- Nb at one Si site 5.1 Å deep in the Si-terminated C49-TiSi2(021) slab, setting with a < c < b: rev-vdW-DF2 (remark: the real surface would probably be partly covered by its own adatoms) height of Nb relative to the top atomic plane of the clean surface -4.93 Å, off-site displacement of Nb 0.17 Å, d_min(Nb–Si) 2.59 Å, d_min(Nb–Ti) 2.68 Å, Nb Bader charge 0.47 e, maximum atomic displacement d_max in the host 0.20 Å